Computed values

Ag$_4$Ga$_4$SSe$_7$ in P1, triclinic; PBEsol+D3 (remark: doubtful: it includes the strain energy of another functional's geometry); energy relative to the composition-weighted average of AgGaS$_2$ and AgGaSe$_2$ in their Pna21 forms: 0.307 meV/atom